Simulation summary

Within r²SCAN, ScTiIn$_{2}$ in P4/mmm, No. 123 is found to have a reflectance (450 nm) of 47 %, a reflectance (550 nm) of 47 %, a reflectance (633 nm) of 46 % and a reflectance (650 nm) of 47 %.